{"compound": "SiO2(101) surface (α-cristobalite) bearing 4.9 OH/nm² as single silanols", "system": "reaction O-WF5* + N2H4 → O-WF4(NHNH2)* + HF (co-reactant's ligand exchange; following O-H* + WF6 → O-WF5* + HF; the grafted W is bonded to one O of the surface), 1.63 nm² cell", "method": "RPBE//r²SCAN+rVV10", "remark": "r2SCAN+rVV10 missed its lab check on barriers; a higher saddle may lie on the way; a lower path may exist", "Ea from the adsorbed state [eV]": 2.09, "transition-state energy relative to the separated reactants [eV]": 1.92, "reverse activation energy from the adsorbed products [eV]": 0.64}
{"compound": "bare Ge(111), with adatoms and rest atoms (2×2)", "system": "etch step CH3Cl(g) → CH3 (on 1 Ge) + Cl (on 1 Ge) (CH3Cl breaking its C-Cl bond), 1.66 nm² cell", "method": "r²SCAN+rVV10", "remark": "not checked against measurements", "Ea (from the adsorbed state) [eV]": 0.70, "transition-state energy relative to the separated reactants [eV]": 0.34, "backward activation energy Ea,b [eV]": 2.42, "overall reaction barrier, taken as the greatest climb from any state to one after it [eV]": 0.70}
{"compound": "(111)-oriented silicon in which every top surface atom carries one H atom", "system": "etch step (*Si)3SiH + NF2(g) → (*Si)3Si• + NHF2(g) (NF2• taking H), 1.15 nm² cell", "method": "HSE06-D3(BJ)//r²SCAN+rVV10", "remark": "this method missed its lab check on barriers; semilocal DFT tends to lower or remove radicals' barriers", "Ea (from the adsorbed state) [eV]": 0.51, "transition-state energy relative to the separated reactants [eV]": 0.42, "reverse activation energy relative to the adsorbed products [eV]": 0.49, "effective activation energy Ea,eff (largest rise from any state to any subsequent state, desorption included) [eV]": 0.51}
{"compound": "β-Si3N4(0001) with 6.0 NH2 and 6.0 NH per nm²", "system": "etch step (*N)2(*NH)SiBr + HF(g) → (*N)2(*NH)SiF + HBr(g) (HF replacing Br), 1.50 nm² cell", "method": "r²SCAN+rVV10", "remark": "this method missed its lab check on barriers", "Ea (from the adsorbed state) [eV]": 1.56}